Simulation summary

crystal	system	method	remark	result
second transition state of Al-P bond breaking during aqueous etching of AlP with HBr (modeled by the Al(OH)2(H2O)-PH2 cluster)	3 further explicit waters, etchant at 1 mol/L, its parts already together, a path on which the metal first binds the new group; at this point: Al-Br forms	B3LYP-D4/C-PCM	-	Al-P distance (bond to the leaving group) 2.605 Å; magnitude of the imaginary frequency 116 cm-1; Al-Br distance (forming bond) 3.213 Å; angle between the forming bond and the bond to the leaving group 75 degrees
glassy InGaZnO4	17 non-hydroxyl O atoms (those within 4 Å of the defect) at an O vacancy holding two H (charge 0; as one H on metal and a hydroxyl; the missing O was bonded to 3 In; nearest metals In at 2.0 Å, In at 2.2 Å, In at 2.3 Å, Zn at 3.0 Å and In at 3.2 Å)	DFT-r2SCAN	not checked against measurements; a learned potential made the glass; includes a lasting rearrangement of the glass	mean initial-state O 1s binding-energy shift (relative to the same atoms without the defect) 0.21 eV